DFT results

the LuAl3(0001) surface (space group P63/mmc) (4.6 Å thin film) was studied in GGA-PBEsol, where its work function equals 3.6 eV.